Calculated properties

optB88-vdW//r2SCAN+rVV10 predicts that the reaction Cl* + SiH4 → H* + SiH3Cl on 2×1-reconstructed Si(100) with both atoms of each dimer terminated by one Cl apiece (1.18 nm² of surface per supercell) (remark: not checked against measurements) has an overall reaction energy, separated reactants to separated products of 0.04 eV.
optB88-vdW//rev-vdW-DF2 predicts that the splitting of adsorbed CO into adsorbed carbon and oxygen atoms on the molybdenum (110) surface already carrying 8.9 carbon atoms per square nanometer (slab area 1.12 × 10⁻¹⁴ cm² per cell) (remark: not checked against measurements; the surface itself rearranges; the layer rearranges into a higher form than its reference, and a lower one may exist; the layer has a lower arrangement that the search missed; may include a further rebuilding of the surface) has a reaction energy with each species adsorbed separately of -1.70 eV.
ωB97M-V//r2SCAN+rVV10 gives the reaction O-H* + Ru(EtCp)2 → O-Ru(EtCp)* + EtCpH (Ru(EtCp)2 = bis(ethylcyclopentadienyl)ruthenium) at a full inhibitor layer of butyltrihydroxysilane (bound by Si(nBu)(OH)3 → SiC4H11O3* + H*; 2.8 per nm²) on methylated amorphous SiO2 with 2.8 × 10¹⁴ Si-CH3/cm² and 1.4 × 10¹⁴ OH/cm² (SiOCH model) (1.45 nm² of surface per supercell) (remark: not checked against measurements; one patch of a glass that a learned potential made; the slab may have a lower form) an E(adsorbed products) − E(separated reactants) of 1.50 eV and an overall reaction energy, separated reactants to separated products of 2.59 eV.
RPBE//rev-vdW-DF2 gives the splitting of surface-bound RhCl into adsorbed rhodium and chlorine atoms on Rh(211) (remark: this method puts whole depositions too far uphill) a reaction energy with each species adsorbed separately of -0.10 eV.
RPBE//rev-vdW-DF2 gives the reaction Ir(EtCp)(CO)2* → Ir(EtCp)(CO)* + CO* on Ir(111) (remark: this method puts whole depositions too far uphill) a reaction energy with each species adsorbed separately of -1.18 eV.
RPBE//rev-vdW-DF2 gives COH(ads) → CO(ads) + H(ads) on the Ru(10-15) surface (remark: not checked against measurements) a reaction energy with each species adsorbed separately of -0.91 eV.
optB88-vdW//rev-vdW-DF2 gives BN* dissociation to B* and N* on Ru/Si-terminated RuSi(110) (CsCl structure) (remark: not checked against measurements; the surface itself rearranges) a reaction energy with each species adsorbed separately of 1.11 eV.
RPBE//rev-vdW-DF2 predicts that Rh(CH2CHCH2)2(CH2CCH2)* → Rh(CH2CHCH2)2* + CH2CCH2* on Si-terminated RhSi(011) (MnP-type, b < a < c) (remark: this method puts whole depositions too far uphill) has a reaction energy with each species adsorbed separately of -0.71 eV.